First-principles data

Q: What does RPBE ΔSCF on r²SCAN+rVV10 geometries give for a surface Mo atom (bonded to 10 Mo, and to Si of the adsorbate; 0.1 Å above the adsorbate-free surface's top heavy atom) beside intact adsorbed SiH3 on pristine Mo(110) (coverage 0.89 × 10¹⁴ cm⁻²) (remark: its lab check passed, but had no case like this; at best metastable, as a reacted form is lower)?
A: The core-level Mo 3d5/2 binding energy (from the Fermi level, calibrated to one measured line) is 227.65 eV and the core-level Mo 3d5/2 binding-energy shift (relative to the substrate's own line) is -0.24 eV.